DFT results

Within SevenNet-0 (machine-learned potential), NaTbO2 [C2/m] (P2/m ordering, 50% unlike pairs) is found to have a ΔE relative to the R-3m configuration of -0.001 meV atom⁻¹. chlorothiazide (C7H6ClN3O4S2) [P1] (+0.5% equibiaxial strain in (001)) was studied in LDA (remark: doubtful), where its harmonic mean of the directional hole effective masses equals 6.379 m0. WNb2S6 [P-6m2] was studied in PBEsol+DMFT, where its maximum dynamically screened moment of a d shell in the paramagnetic state equals 0.225 μB, its max. instantaneous d moment equals 1.689 μB and its quasiparticle mass enhancement 1/Z equals 1.145. Within MEAM (force field), V2Pt3 [Immm] (at a pressure of 4.5 GPa) is found to have an average volume per atom of 14.0 Å³ per atom. Within r2SCAN+rVV10, Mn2GeBr6 [C2/m] is found to have a calculated VBM–CBM gap of 2.52 eV. Pb2Zn5S7 [R3m] was studied in r2SCAN, where its electron effective mass m* equals 1.05 m0. Within mBEEF, PbMnZnF6 [P312] is found to have a maximum atom-resolved spin moment of 4.636 μB. Au8In2Bi [P-1] was studied in OFR2 (remark: doubtful: it includes the strain energy of another functional's geometry), where its formation energy per atom equals -0.06 eV per atom. CO2 [Pnma] was studied in rVV10, where its electron effective mass m* equals 0.75 m0. Mo2TiSe6 [C2/m] was studied in TASK, where its calculated VBM–CBM gap equals 0.00 eV. Mo2CrPdN [P4/mmm] was studied in HSE12s (remark: doubtful), where its calculated VBM–CBM gap equals 0.00 eV. Ag3HfF7 [R3m] was studied in BEEF-vdW (remark: doubtful: it includes the strain energy of another functional's geometry), where its formation energy per atom equals -2.38 eV per atom. Mg2LaTaO6 [R3] was studied in MACE-MPA-0 (machine-learned potential), where its bulk modulus equals 117 GPa. Within LAK, L12 TiPt3 [Pm-3m] (remark: doubtful) is found to have a DOS within ~0.2 eV of E_F of 0.368 states/eV per atom and a mean Fermi velocity ⟨v_F⟩ of 2.652 10⁵ m/s. MoCo4Al5 [P4/mmm] was studied in MS-PBEl, where its DOS within ~0.2 eV of E_F equals 0.586 states/eV per atom. Within HSE03, VRuIrSi3 [Pmm2] is found to have a DOS within ~0.2 eV of E_F of 0.499 states/eV per atom.